Simulation summary

We ran DFT (r2SCAN) on Ru<sub>2</sub>NaRb<sub>2</sub>FrO<sub>8</sub> (P-3m1, #164) and found that its ρ is 4.69 g/cc and its energy relative to competing phases is 0 meV per atom.

When BaMgTe2 (I-42d) is calculated with hybrid DFT (HSE06), the calculated smallest direct gap is 2.58 eV, the bandgap calculated with spin–orbit coupling (SOC) is 2.46 eV, the ρ is 4.60 g/cc and the energy relative to competing phases is 118 meV per atom.

When Cr<sub>2</sub>Cu<sub>3</sub>F<sub>17</sub> (P-1, #2) is calculated with r2SCAN+U+rVV10, the calculated smallest direct gap is 0.64 eV.

When Hf<sub>2</sub>Sr<sub>2</sub>S<sub>7</sub> (20-1) (C2/m, #12) is calculated with r2SCAN+rVV10 (remark: perhaps lowered by a distortion), the surface energy γ is 0.6 J/m².

When W3O5 (Pnnm) is calculated with hybrid DFT (HSE06), the mean atomic volume is 12 Å3/atom.

When Mg<sub>3</sub>BiO<sub>5</sub> (P6<sub>3</sub>/mmc, #194) is calculated with r2SCAN+rVV10, the ΔE<sub>f</sub> is -2.2 eV atom⁻¹.

When TaTiO<sub>4</sub> (I4<sub>1</sub>/a, #88) is calculated with r2SCAN+U, the stabilisation energy of spiral magnetic order with respect to the lowest-energy collinear order is 0.8 meV per magnetic atom, the spin-spiral rotation angle per unit length is 278 ° per nm, the spin-spiral period length 2π/q is 13 Å and the departure from collinearity between the closest mutually rotated neighbouring moments in the spiral is 43 deg.

We ran DFT (r2SCAN) on Sc2Co12P7 (P-6) and found that its ρ is 7.08 g/cc, its energy relative to competing phases is 1 meV per atom, its atomisation energy per atom is 4.95 eV atom⁻¹ and its N(E<sub>F</sub>) is 0.36 per eV per atom.

When Os<sub>3</sub>Ru<sub>6</sub>Ti<sub>7</sub>Sb<sub>4</sub> (R-3m, #166) is calculated with DFT (r2SCAN), the calculated E<sub>gap</sub> is 0.2 eV.

We ran DFT (r2SCAN) on Mo<sub>2</sub>HfO<sub>6</sub> (P2<sub>1</sub>/c, #14) and found that its ΔE<sub>f</sub> is -2.7 eV atom⁻¹.

We ran r2SCAN+U+rVV10 on Tc<sub>3</sub>MnCu<sub>3</sub>CaO<sub>12</sub> (R-3, #148) and found that its ΔE<sub>f</sub> is -1.7 eV atom⁻¹.

When BiSnSbO6 (P312) is calculated with hybrid DFT (HSE06), the calculated smallest direct gap is 3.88 eV.

When SnTi<sub>2</sub>O<sub>6</sub> (Pca2<sub>1</sub>, #29) is calculated with r2SCAN+rVV10, the ρ is 5.37 g/cc, the energy relative to competing phases is 16 meV per atom and the atomisation energy per atom is 6.27 eV atom⁻¹.

When ZnGaSi2P4 (P21/m) is calculated with r2SCAN+rVV10, the ΔE<sub>f</sub> is -0.3 eV atom⁻¹.

When orthorhombic IrBi2O5 (Pbam, orthorhombic) is calculated with r2SCAN+rVV10, the mean atomic volume is 13 Å3/atom.

We ran DFT (r2SCAN) on TcTi<sub>3</sub>O<sub>8</sub> (C222, #21) and found that its ρ is 4.40 g/cc, its energy relative to competing phases is 48 meV per atom and its atomisation energy per atom is 6.45 eV atom⁻¹.

When Li3ScP2 (P-3m1) is calculated with DFT (r2SCAN), the ρ is 2.41 g/cc and the energy relative to competing phases is 30 meV per atom.

We ran DFT (r2SCAN) on FeZrSi (Pnma, #62) and found that its modulus of rigidity (G) is 98 GPa and its E-modulus is 241 GPa.

When Al<sub>2</sub>CoSe<sub>4</sub> (Pna2<sub>1</sub>, #33) is calculated with r2SCAN+rVV10, the net spin moment is 0.0 μ_B/atom.

When Mn3(P2S6)S (P3m1) is calculated with r2SCAN+rVV10, the net spin moment is 0.0 μ_B/atom.

We ran r2SCAN+U on Sc<sub>2</sub>NiO<sub>4</sub> (Fd-3m, #227) and found that its ΔE<sub>f</sub> is -3.0 eV atom⁻¹.

We ran DFT (r2SCAN) on Hf<sub>2</sub>Si (012) (Fddd, #70) and found that its surface energy γ is 2.3 J/m².

We ran r2SCAN+U on Os<sub>4</sub>Al<sub>4</sub>CuLaSr<sub>6</sub>O<sub>24</sub> (P1, #1) and found that its ΔE<sub>f</sub> is -2.6 eV atom⁻¹.

We ran DFT (r2SCAN) on Co2CuGe3 (P212121) and found that its ρ is 8.21 g/cc, its energy relative to competing phases is 61 meV per atom, its atomisation energy per atom is 4.17 eV atom⁻¹ and its N(E<sub>F</sub>) is 0.24 per eV per atom.